DFT results

AuIn2 (space group Fm-3m), -1% uniaxial strain along [001] by DFT-PBEsol → density of states within about 0.2 eV of the Fermi level 0.343 states/eV per atom, mean Fermi velocity 11.54 10⁵ m/s, Drude plasma energy (mean over directions) 7.397 eV, Drude plasma energy (in the basal plane) 7.409 eV, Drude plasma energy (along c) 7.375 eV, resistivity times mean free path, ρλ (mean over directions) 11.11 10⁻¹⁶ Ω m²
Al1 N3 Sc2 (space group I4/mmm, #139) by rSCAN → calculated band gap 0.7 eV